Computed values

Within LDA, orthorhombic ordered K<sub>1.75</sub>Na<sub>0.25</sub>O [No. 44] is found to have an average electron effective mass of 0.33 m₀.
orthorhombic BaSrRhH<sub>5</sub> [No. 44] was studied in MS2, where its average electron effective mass equals 0.71 m₀.
Al2Ge2TeSe [P2/m] was studied in r2SCAN+rVV10, where its average electron effective mass equals 0.33 m₀.
Within PBEsol, monoclinic Sr<sub>5</sub>B<sub>3</sub>O<sub>9</sub>F [No. 8] (in the unit cell of Ca<sub>5</sub>B<sub>3</sub>O<sub>9</sub>F) is found to have an average electron effective mass of 0.59 m₀.
cinnabar (mercuric sulfide) [No. 154] (at 1.5 GPa) was studied in PBEsol+D3(BJ), where its average electron effective mass equals 0.70 m₀. Experimentally, HgS (β, F-43m) at ambient pressure has an electron mass of 0.028 m_e.
triclinic C<sub>8</sub>H<sub>6</sub>N<sub>2</sub>O<sub>2</sub>S<sub>4</sub> [No. 2] was studied in r2SCAN+rVV10, where its average electron effective mass equals 1.08 m₀.
Within PBEsol, monoclinic MgBeHg<sub>4</sub>S<sub>6</sub> [No. 8] is found to have an average electron effective mass of 0.11 m₀.
triclinic C<sub>10</sub>H<sub>9</sub>N<sub>3</sub> [No. 2] (at 2 GPa) was studied in optB88-vdW, where its average electron effective mass equals 6.93 m₀.
Within LDA, monoclinic ZrTeSe<sub>4</sub> [No. 12] is found to have an average electron effective mass of 0.12 m₀.
Within optB88-vdW, tetragonal Ag<sub>2</sub>MgSiO<sub>4</sub> [No. 82] (at 8 GPa) is found to have an average electron effective mass of 0.39 m₀.
orthorhombic Ca<sub>2</sub>LaNaSe<sub>4</sub> [No. 65] (in the unit cell of Ca<sub>2</sub>LaAgSe<sub>4</sub>) was studied in PBEsol, where its average electron effective mass equals 0.43 m₀.
Within GLLB-SC, okayamalite (Ca<sub>2</sub>B<sub>2</sub>SiO<sub>7</sub>) (under uniaxial strain of +2% in the [100] direction, other dimensions fixed) is found to have an average electron effective mass of 0.56 m₀.